Calculated properties

the ruthenium impurity at a Σ13 (510)/[001] symmetric tilt grain boundary in face-centered cubic copper (solute in place of Cu, solute density per area 1.02 nm⁻²) was studied in DFT (LDA) (remark: the functionals differ on the solute's moment), where its Ru impurity moment equals 0.00 Bohr magnetons.